Simulation summary

Within Boltzmann equation in r2SCAN+rVV10, with Sn's mass set to 72.6, SnGe2As3 in C2/m, No. 12 (temperature: 300, mass of: Sn, mass: 72.6) is found to have a mean lattice thermal conductivity at 300 K by the Boltzmann equation in r2SCAN, with one element's mass changed of 11.61 W/(m K), a lattice thermal conductivity in its best direction at 300 K by the Boltzmann equation in r2SCAN, with one element's mass changed of 22.51 W/(m K), a lattice thermal conductivity in its worst direction at 300 K by the Boltzmann equation in r2SCAN, with one element's mass changed of 2.30 W/(m K), a ratio of the best direction's lattice thermal conductivity to the worst's at 300 K by the Boltzmann equation in r2SCAN, with one element's mass changed of 9.80, a mean lattice thermal conductivity with one isotope of each element at 300 K by the Boltzmann equation in r2SCAN, with one element's mass changed of 12.06 W/(m K) and a mean width of the phonons, as a share of their frequency, at 300 K by the Boltzmann equation in r2SCAN, with one element's mass changed of 0.52 %.
CrB-type HfAl in Cmcm (temperature: 300, mass of: Al, mass: 90.0) was studied in Boltzmann equation in r2SCAN, with Al's mass set to 90 (remark: without scattering by electrons; metallic, and in good metals electrons carry most of the heat; the lattice part leaves out scattering by electrons, so may be too high), where its mean lattice thermal conductivity at 300 K by the Boltzmann equation in r2SCAN, with one element's mass changed equals 8.84 W/(m K), its lattice thermal conductivity in its best direction at 300 K by the Boltzmann equation in r2SCAN, with one element's mass changed equals 12.63 W/(m K), its lattice thermal conductivity in its worst direction at 300 K by the Boltzmann equation in r2SCAN, with one element's mass changed equals 5.77 W/(m K), its ratio of the best direction's lattice thermal conductivity to the worst's at 300 K by the Boltzmann equation in r2SCAN, with one element's mass changed equals 2.19, its mean lattice thermal conductivity with one isotope of each element at 300 K by the Boltzmann equation in r2SCAN, with one element's mass changed equals 8.88 W/(m K) and its lattice thermal conductivity along a at 300 K by the Boltzmann equation in r2SCAN, with one element's mass changed equals 8.12 W/(m K).